Simulation summary

crystal	symmetry	system	functional	DOS within ~0.4 eV of E_F [states/eV per atom]
Mg2TiGa	P4/mmm	Ta substituting for Ti, 1 in 8	rMS-RPBEl	0.523
Lu5Ga3O	Fmmm	neutral Ga vacancy (9-fold site), 36-atom cell	r2SCAN	0.495
SrLa2InN	P2/m, #10	In-site Ga, site fraction 1/6	HSE06	0.386
La2ScRh4P3	P-4m2, #115	neutral La monovacancy, supercell of 30 atoms	r2SCAN	0.515